* SbRh$_{3}$ (Pm$\bar{3}$m), -2.4% equibiaxial strain in (001): HSE06 hybrid DFT D(E) averaged from about 0.2 eV below to about 0.2 eV above E$_{F}$ 0.257 states/eV per atom, average Fermi velocity 5.014 10⁵ m/s, E(ε) − E(0) 23.57 meV per atom, mean in-plane stress (negative in compression) -10.99 GPa
* TaHfAsP (P$\bar{6}$m2): rSCAN D(E) averaged from about 0.2 eV below to about 0.2 eV above E$_{F}$ 0.400 states/eV per atom